DFT (r2SCAN) gives Cu2Ga2SeS3 (C2) a shear modulus (Hill average) of 37.00 GPa, a Young's modulus (Hill average) of 96.34 GPa, a highest zone-centre vibration of the computed cell of 350.3 cm⁻¹, an energy of mixing from CuGaSe2 and CuGaS2 in the I-42d structure of 5.108 meV/atom, a Poisson's ratio (Hill average) of 0.302 and a longitudinal speed of sound in a polycrystal of 5.245 km/s.
DFT (r2SCAN) gives cubic NbVMn₂ (#225) (with the lattice vectors of NbVMo₂) (remark: doubtful) a density of states within about 0.2 eV of the Fermi level of 0.748 states/eV per atom, a mean Fermi velocity of 4.384 10⁵ m/s, a spin polarisation near the Fermi level of -18.85 % and a largest spin moment on one atom of 2.998 μB.